DFT results

1. Ga8Te4SeS3 (P3m1): PBEsol+D3(BJ) (remark: doubtful: it includes the strain energy of another functional's geometry) excess enthalpy over a mechanical mixture of P-6m2 Ga2TeSe and P-6m2 Ga2TeS 1.064 meV per atom